{"compound": "CuPt3Y2", "space_group": "No. 194", "system": "(10-10) slab, 4.7 Å thin film", "method": "r2SCAN+SOC", "N(E) within ~0.2 eV of E_F [states/eV per atom]": 0.636}
{"compound": "Au2Nb", "space_group": "No. 191", "system": "(11-20) slab, 6.9 Å thin film", "method": "HSE06 hybrid DFT", "computed energy gap [eV]": 0.00}
{"compound": "HgCd4TeSSe3", "space_group": "No. 6", "method": "HLE17", "electron effective mass m* [m0]": 0.11}
{"compound": "rock-salt lead polonide", "system": "(001) slab, 13.1 Å thin film", "method": "WC", "computed E_g^dir [eV]": 0.784}